{"formula": "ordered Si0.5Ge2.5N4", "sg": "Pm, no. 6", "xc": "GLLB-SC", "calculated direct gap Eg,dir [eV]": 4.196}